DFT results

Ca4GeN4 [P21/c], Ge vacancy, in the growth that favours it most; r²SCAN with HSE06 band edges; formation energy with the Fermi level at midgap: 3.48 eV